Within ωB97M-V//r2SCAN+rVV10, the reaction Cu(N2H4)2* + Cl* → Cu vacancy + CuCl(N2H4)2(g) at a top Cu atom (originally bonded to 3 Cl) on CuCl (110) (1.60 nm² supercell) (remark: not checked against measurements; the whole slab distorted, so it may not be the real surface) is found to have a desorption energy of the volatile etch product of 2.44 eV. Within r2SCAN+rVV10, the reaction MgCl* + F* → Mg vacancy + MgFCl(g) at a top Mg atom (originally bonded to 3 O and 3 F) on fluorinated MgO(111), with 13.1 F per nm² (1.22 nm² supercell) (remark: not checked against measurements) is found to have a desorption energy of the volatile etch product of 6.22 eV. The reaction Al(NH2)* + 2 F* → AlF2(NH2)(g) at the added Al atom (originally bonded to 5 F) on α-AlF3(01-12) with one added AlF3 unit (1.92 nm² cell) was studied in HSE06-D3(BJ)//r2SCAN+rVV10 (remark: not checked against measurements), where its desorption energy of the volatile etch product equals 3.74 eV. Within rev-vdW-DF2//r2SCAN+rVV10, the reaction Zr(OH)4* → Zr(OH)4(g) at the added Zr atom (originally bonded to 6 F) on β-ZrF4(100) with one added ZrF4 unit (1.54 nm² cell) (remark: not checked against measurements) is found to have a desorption energy of the volatile etch product of 2.51 eV. Within ωB97M-V//r2SCAN+rVV10, the reaction ZrCl3* + F* → Zr vacancy + ZrFCl3(g) at a top Zr atom (originally bonded to 6 F; already out on the surface, 6.4 Å from its lattice site) on fluorinated m-ZrO₂(-111) with 18.0 F/nm² (rebuilt surface, 1.33 nm² simulation cell) (remark: not checked against measurements; the surface has many rebuilt forms, and lower ones may exist; the surface is metastable, as it has a lower form) is found to have a desorption energy of the volatile etch product of 2.43 eV. The reaction Fe* + 3 F* → Fe vacancy + FeF3(g) at a top Fe atom (originally bonded to 5 F) on FeF3(01-12) at its fivefold site (1.33 nm² cell) was studied in r2SCAN+rVV10 (remark: not checked against measurements), where its desorption energy of the volatile etch product equals 4.95 eV. Within r2SCAN+rVV10, the reaction Sn(CH3CN)* + 4 F* → Sn vacancy + SnF4(CH3CN)(g) at a top Sn atom (originally bonded to 6 F) on SnF₄ (001) (1.65 nm² supercell) (remark: not checked against measurements) is found to have a desorption energy of the volatile etch product of 4.74 eV. Within ωB97M-V//r2SCAN+rVV10, the reaction Hf(NH2)2* + 2 Cl* → Hf vacancy + HfCl2(NH2)2(g) at a top Hf atom (originally bonded to 4 O and 3 Cl) on chlorinated monoclinic HfO2(-111), with 9.2 Cl per nm² (1.31 nm² cell) (remark: not checked against measurements; includes the strain of a crowded layer; may include a rearrangement of the surface) is found to have a desorption energy of the volatile etch product of 3.27 eV. The reaction Ga(PEt3)* + 3 F* → Ga vacancy + GaF3(PEt3)(g) at a top Ga atom (originally bonded to 5 F) on GaF3(01-12) at its fivefold site (2.01 nm² cell) was studied in r2SCAN+rVV10 (remark: not checked against measurements; a state may be metastable), where its desorption energy of the volatile etch product equals 5.36 eV. The reaction PdH* + Cl* → Pd vacancy + PdHCl(g) at a top Pd atom (originally bonded to 4 Cl) on α-PdCl2(110) (1.55 nm² cell) was studied in r2SCAN+rVV10 (remark: not checked against measurements), where its desorption energy of the volatile etch product equals 4.50 eV. Within ωB97M-V//r2SCAN+rVV10, the reaction Ni(OCH3)* + F* → Ni vacancy + NiF(OCH3)(g) at a top Ni atom (originally bonded to 5 F) on NiF₂ (110) (1.20 nm² supercell) (remark: not checked against measurements) is found to have a desorption energy of the volatile etch product of 5.84 eV. The reaction Al(OH)2* + F* → Al vacancy + AlF(OH)2(g) at a top Al atom (originally bonded to 3 F and 3 O) on fluorinated alpha-Al₂O₃(0001), 10.2 F/nm² (rebuilt surface, 1.37 nm² simulation cell) was studied in ωB97M-V//r2SCAN+rVV10 (remark: not checked against measurements; the surface has many rebuilt forms, and lower ones may exist), where its desorption energy of the volatile etch product equals 5.70 eV. The reaction Hf(Me2amd)3* + F* → Hf vacancy + HfF(Me2amd)3(g) (Me2amd = N,N'-dimethylacetamidinate) at a top Hf atom (originally bonded to 6 F) on HfF₄ (-111) (1.78 nm² supercell) was studied in HSE06-D3(BJ)//r2SCAN+rVV10 (remark: not checked against measurements; a state may be metastable), where its desorption energy of the volatile etch product equals 3.38 eV. The reaction ScI2* + F* → Sc vacancy + ScFI2(g) at a top Sc atom (originally bonded to 5 F) on 5-fold site on the ScF₃(100) surface (1.62 nm² supercell) was studied in RPBE//r2SCAN+rVV10 (remark: not checked against measurements; a state may be metastable; includes a rearrangement of the surface; the vacancy's form may be peculiar to r2SCAN+rVV10), where its desorption energy of the volatile etch product equals 3.91 eV. The reaction Ag(DME)* + Cl* → Ag vacancy + AgCl(DME)(g) (DME = 1,2-dimethoxyethane) at a top Ag atom (originally bonded to 4 Cl) on AgCl (100) (1.81 nm² supercell) was studied in r2SCAN+rVV10 (remark: not checked against measurements; the whole slab distorted, so it may not be the real surface), where its desorption energy of the volatile etch product equals 2.67 eV. The reaction Sr(C2H5)2* → Sr vacancy + Sr(C2H5)2(g) at a top Sr atom (originally bonded to 7 F) on SrF₂ (111) (1.29 nm² supercell) was studied in RPBE//r2SCAN+rVV10 (remark: not checked against measurements), where its desorption energy of the volatile etch product equals 3.68 eV.